First-principles data

When CaNi₂Si in #194 is calculated with PBE, the bulk modulus K is 81 GPa. When ClO₃SeSm in #62 is calculated with r²SCAN+rVV10, the bulk modulus K is 45 GPa. We ran r2SCAN on FeN₂Ti in #166 and found that its bulk modulus K is 256 GPa. We ran r2SCAN on Bi₃Li₆Y in #164 and found that its bulk modulus K is 35 GPa. We ran r2SCAN on antiperovskite CTlY₃ in #221 and found that its bulk modulus K is 83 GPa. We ran r2SCAN on Ni₄Si₂Zr in #136 (no spin) and found that its bulk modulus K is 200 GPa. When Tc2NiBe3 in P63/mmc is calculated with r2SCAN, the bulk modulus K is 242 GPa. When MgWN2 in P63/mmc is calculated with r²SCAN+rVV10, the bulk modulus K is 284 GPa.